At the r2SCAN+rVV10 level, Cs2I6NaSc [Fm-3m] shows an E_f of -1.6 eV/atom.

According to r2SCAN+U, LiCrTcO4 [P4122] has an E_f of -2.1 eV/atom.

According to r2SCAN+U, Ag3Fe2O5 [C2/m] has an E_f of -1.0 eV/atom.

According to r²SCAN, CrMnO3 [P-1] has an E_f of -2.2 eV/atom.

According to HSEsol, AgPSr [P-6m2] has an E_f of -0.8 eV/atom.

According to r²SCAN, Cs6NaSbTe [Imm2] has an E_f of -0.6 eV/atom.

According to r²SCAN, KS2Sc [R-3m] has an E_f of -2.0 eV/atom.

At the r²SCAN level, Cu2F6Pd [P21] shows an E_f of -1.7 eV/atom.

At the r²SCAN level, AlNa3P2 [Ibam] shows an E_f of -0.7 eV/atom.

At the r2SCAN+U level, FeV2O7 [C2/c] shows an E_f of -1.9 eV/atom.

According to r²SCAN, AlLiN4Si2 [I-4] has an E_f of -1.4 eV/atom.

At the r2SCAN+rVV10 level, Cl4CrSr [I4/mcm] shows an E_f of -2.2 eV/atom.

According to r2SCAN+D4, CCl3I6 [Cm] has an E_f of -0.1 eV/atom.

At the r2SCAN+U level, Cs4NiO5 [P-1] shows an E_f of -1.2 eV/atom.

According to r2SCAN+rVV10, NaBiFe2O5 [P4/mmm] has an E_f of -1.6 eV/atom.

At the r²SCAN level, Au2Cs3F9 [C2/m] shows an E_f of -2.1 eV/atom.

At the r²SCAN level, LiGd2Al [Fm-3m] shows an E_f of -0.2 eV/atom.

At the GGA-PBE level, CsTe2V [I-4m2] shows an E_f of -0.5 eV/atom.

At the GGA-PBE level, AsGeZr [P4/nmm] shows an E_f of -0.7 eV/atom.

At the r²SCAN level, CdCsP [P63/mmc] shows an E_f of -0.5 eV/atom.

At the r²SCAN level, ScAuIn [P-62m] (no spin) shows an E_f of -0.7 eV/atom.

According to r²SCAN, Cu3Na5O6 [C2] has an E_f of -1.2 eV/atom.

At the r²SCAN level, H5La2 [I41/amd] shows an E_f of -0.7 eV/atom.

At the r2SCAN+rVV10 level, Ag2BeI4 [I-42m] shows an E_f of -0.4 eV/atom.